Calculated properties

orthorhombic Cd2ZnSSe2 (space group Imm2)
functional: Stillinger-Weber (force field)
volume per atom: 25 Å3/atom